Simulation summary

| Compound | System | Functional | Remark | Bi 4f binding energy minus that of bismuth substituting for germanium in charge state +1 [eV] |
|---|---|---|---|---|
| Ge (germanium) | (Bi_Ge–As_Ge) defect complex, at the measured lattice, charge 0, atom: Bi with 3 Ge at 2.71 Å and 1 As at 3.30 Å, part of the defect | HSE06 ΔSCF on r2SCAN geometries | such values missed their lab check, which had only other elements; one k-point can split like atoms by about 0.3 eV; the frozen core may make Bi's shifts too large | -0.74 |